| Formula | System | Functional | Remark | Result |
|---|---|---|---|---|
| a-SiO2 surface with OH coverage of 4.1 nm⁻² | etch step (*O)3SiF + PF3(g) → (*O)2SiF2 + *OPF2 (PF3 breaking the Si-O back bond), Si site with initial bond lengths Si-F 1.58 Å and Si-O 1.60, 1.61, 1.63 Å, breaking the 1.63 Å bond, 1.45 nm² cell | transition-state theory on rev-vdW-DF2//r²SCAN+rVV10 | r2SCAN+rVV10 missed its lab check on barriers; one patch of a glass that a learned potential made; one site of one small amorphous model; the reference surface relaxed to a lower form; the surface is metastable, as it has a lower form | log10(r/s⁻¹) for barrier crossing per vacant site from the gas at 1 Torr and 25 °C -25.5; log10(r/s⁻¹) for barrier crossing per vacant site from the gas at 1 Torr and 250 °C -14.4; log10(r/s⁻¹) for barrier crossing per vacant site from the gas at 1 Torr and 600 °C -8.2; log10 of the rate constant in s⁻¹ for passage from the adsorbed state through the TS at 25 °C -20.3; log10 of the rate constant in s⁻¹ for passage from the adsorbed state through the TS at 250 °C -7.0; log10 of the rate constant in s⁻¹ for passage from the adsorbed state through the TS at 600 °C 0.2 |
| H-covered Si(110) | reaction Si3H8(g) + H* → SiH3* + Si2H6(g) (exchange with a surface group; the molecule's Si atom gives one of its own H atoms to the leaving group, and takes the surface's) at a surface Si atom, 1.25 nm² cell | transition-state theory on rev-vdW-DF2//r²SCAN+rVV10 | not checked against measurements | log10(rate/s⁻¹) per free site from the gas at 1 Torr, 400 °C -9.0; log10(rate/s⁻¹) per free site from the gas at 1 Torr, 600 °C -6.6; log10(rate/s⁻¹) per free site from the gas at 1 Torr, 800 °C -5.1; log10(rate/s⁻¹) per free site from the gas at 1 Torr, 1000 °C -4.0; common logarithm of the rate constant in s⁻¹ for the adsorbed reactant to cross the barrier at 400 °C 0.0; common logarithm of the rate constant in s⁻¹ for the adsorbed reactant to cross the barrier at 600 °C 2.8 |